Simulation summary

Compound & Symmetry & Case & Theory & Remark & Result & observed \\
\hline
orthorhombic LaPd$_3$Ge & #74 & - & PET-MAD-S 1.6 (machine-learned potential) & - & VRH shear modulus G 34.75 GPa; modulus of elasticity (Hill average) 94.14 GPa; VRH Poisson's ratio 0.354; aggregate compressional wave velocity V$_P$ 4.180 km s⁻¹; shear sound speed (polycrystalline) 1.985 km s⁻¹; elastic Debye temperature θ$_D$ 245.0 K & - \\
AgCrO3F & C2/m & N substituting for O (1-fold site), 16.7% N & DD-RSH-CAM & doubtful & theoretical largest gap near E$_F$ 2.694 eV; theoretical HOMO-LUMO gap 2.694 eV; total spin magnetic moment of the cell 1 μB; largest local spin magnetic moment μ$_{spin}$ 1.637 μB & - \\
rhombohedral Pd$_3$NiSb$_8$ & #148 & - & DFT-HSE06 & - & density of states within about 0.4 eV of the Fermi energy 0.294 states/eV per atom & - \\
monoclinic CoI$_2$O$_6$ & #4 & (001) slab, thickness t = 9.3 Å & HSE12 & - & E$_{vac}$ − E$_{CBM}$ 2.09 eV & - \\
trigonal Zn$_4$S$_2$SeTe & #156 & neutral native Se interstitial, periodic cell with 32 atoms & M06-2X & - & theoretical largest gap near E$_F$ 4.265 eV; theoretical HOMO-LUMO gap 4.265 eV & - \\
IrRhZnSn & - & (110)-oriented slab, roughly 9 Å in thickness, outermost Ir sites occupied by Co & DFT-HSE06 & doubtful & vacuum work function 4.68 eV & - \\
VWAsP & Pmn21 & (100) surface, 9.8 Å film & r2SCAN+SOC & doubtful: it includes the strain energy of another functional's geometry & surface energy per unit area 1.96 J m⁻² & - \\
monoclinic Tl$_2$BiAsTe$_4$ & #10 & neutral vacant Tl site (site 2 of 2), 32-atom cell, chemical potentials of the pure elements & MACE-MPA-0 (machine-learned potential) & doubtful: the cell's symmetry or starting geometry may have kept it from a lower structure & formation energy 0.61 eV & - \\
hexagonal Hf$_6$VAs$_2$ & #189 & (10-10) slab, thickness t = 12.7 Å & HISS & - & density of states within about 0.2 eV of the Fermi energy 0.544 states/eV per atom & - \\
orthorhombic HgZn$_4$STe$_4$ & #44 & - & DFT-PBEsol & without LO-TO splitting & highest Γ-point phonon frequency 310 cm⁻¹ & - \\
Au & Im-3m & (311) surface, 12.2 Å film & DFT-r2SCAN & - & surface energy per unit area 0.86 J m⁻² & Au (Fm-3m): mean surface energy 1.35 J/m² \\
triclinic Sn$_2$HgBi$_2$ & #2 & (100) slab, thickness t = 8.8 Å & DFT-HSE06 & - & vacuum work function 4.31 eV & - \\